DFT results

Q: What does rVV10 give for ZrICl [#1] (P1 ordering)?
A: The theoretical band gap is 0.37 eV.

Task: estimate the r2SCAN result for RhCoHgAl [F-43m] (on the lattice of RhCoZnAl).
Answer: magnetic moment 0.11 μB per atom